Calculated properties

Mg3SeTe2 (P3m1); r2SCAN+D3(BJ); m_h* (harmonic average over directions) 0.595 m0
Sn₃ZnO₄, nanosheet, both in-plane lattice constants changed by +4.5%; PBE; m_h* (harmonic average over directions) 2.756 m0
In₂GaAlO₆ (P6̄m2); PBEsol; m_h* (harmonic average over directions) 1.808 m0
Sn6SiO8 (P63mc), -2.4% biaxial strain in the (0001) plane, other dimensions held; PBEsol (remark: doubtful); m_h* (harmonic average over directions) 1.048 m0
HfGeSi₄N₈ (Pm); PBEsol (remark: doubtful); m_h* (harmonic average over directions) 3.034 m0
LaLuSi₂O₇ (C2), +4.5% [100]/[010] shear strain; PBEsol (remark: doubtful); m_h* (harmonic average over directions) 1.959 m0
SiC (P-6m2), +1% uniaxial strain along [1-100]; LAK (remark: doubtful); m_h* (harmonic average over directions) 0.807 m0; vs lab value: unstrained SiC (4H, P63mc): hole mass 1 m_e (300 K)
KLaZr2O6 (I-42m); LDA; m_h* (harmonic average over directions) 1.247 m0
CsAuSe (Cmcm), +2.25% biaxial strain in the (001) plane; PBE+SOC; m_h* (harmonic average over directions) 0.840 m0
Pb₂ZrTiO₆ (PZT 50/50) (Pmm2), under biaxial strain of -1% in the (001) plane; LDA+U (remark: doubtful); m_h* (harmonic average over directions) 0.526 m0
LaLuTaNbO₈ (P2), under biaxial strain of +1% in the (010) plane; r2SCAN; m_h* (harmonic average over directions) 1.957 m0; E(ε) − E(0) 2.279 meV atom⁻¹; mean biaxial stress (tension positive) 3.114 GPa
m-zirconia, under biaxial strain of +3% in the (001) plane; PBE; m_h* (harmonic average over directions) 2.381 m0; E(ε) − E(0) 22.47 meV atom⁻¹; mean biaxial stress (tension positive) 9.816 GPa
InAl2B2N5 (R3m); PBEsol; m_h* (harmonic average over directions) 0.667 m0
TlPbI3 (Cmcm), +3% shear strain between [001] and [100]; PBE; m_h* (harmonic average over directions) 0.814 m0; E(ε) − E(0) 0.595 meV atom⁻¹; stress in shear 0.145 GPa
Ge4SSe2Te (Pm); LDA; m_h* (harmonic average over directions) 0.319 m0
Cd₂Zr₂P₃Cl₃ (C2/m); r2SCAN+D3(BJ) (remark: doubtful); m_h* (harmonic average over directions) 1.240 m0